formula	space group	system	theory	surface formation energy [J/m2]
MnP-type zirconium monotelluride(110)	Pnma	8.3 Å film	DFT (PBEsol)	1.3
Cs₂Y₂S₃Te(11-20)	P3m1	10.3 Å film	HSE06 hybrid DFT	0.4